DFT results

When ZrNbC2 [R-3m] is calculated with r2SCAN, the crystallographic density Dx is 7.16 g/cm^3, the energy relative to competing phases is -4 meV/atom, the cohesion energy is 7.68 eV atom⁻¹ and the D(EF) is 0.31 per eV per atom.
When GdGa [Cmcm] is calculated with r2SCAN, the atomic volume is 24.4 Å3/atom.
We ran r²SCAN, on the structure from HSE06 on NdCu3S3 [R-3] and found that its high-frequency dielectric constant calculated with r2SCAN is 9.12.
When ordered Mg0.5Cd0.5Se [P-4m2] is calculated with r²SCAN, of the electrons alone, at long wavelengths, the double refraction is 0.012 and the refraction index is 2.275.
We ran HSE06+D3 on Ag2CdSnTe4 [I-42m] (temperature: 300) and found that its κph at 300 K along the most thermally conductive direction, from the BTE at the HSE06 level is 1.06 W/m·K, its average isotopically pure lattice thermal conductivity at 300 K (BTE, HSE06) is 0.98 W/m·K, its HSE06-BTE ratio of four-phonon to total scattering for heat-conducting modes at T = 300 K is 36.5 %, its thermal-conductivity-weighted median phonon mean free path at 300 K from HSE06 BTE calculations is 8.2 nm, its phonon thermal conductivity along a at 300 K from the BTE with HSE06 force constants is 1.06 W/m·K and its lattice contribution to the thermal conductivity along b at 300 K (Boltzmann transport, HSE06 hybrid functional) is 1.06 W/m·K.
We ran r2SCAN on the (01-18) surface of La2MgNi9 [R3m] and found that its surface energy per unit area is 1.60 J m-2.
When CuZn2AlTe4 [I-42m] is calculated with r²SCAN+rVV10, the incompressibility is 55 GPa.
When a (100) slab of BaRh2Si2 [P21/c] is calculated with r2SCAN, the vacuum work function is 4.12 eV.
We ran r²SCAN, for the best-conducting or the mean polarisation on CuNbTe2 [P21/m] (remark: above a zero of ε1 at 0.63 eV that is too damped to count) and found that its lowest plasmon excitation energy (polarization-averaged or polarized along the best-conducting direction) is 18.36 eV.
We ran r2SCAN on BaRhCd [C2/m] and found that its G is 18 GPa and its Young's modulus of elasticity is 46 GPa.
When Ni3Pt2B2 [C2/m] is calculated with r2SCAN, the incompressibility is 251 GPa.
When ordered CdTe0.5Se0.5 [R3m] is calculated with r2SCAN, the incompressibility is 45 GPa.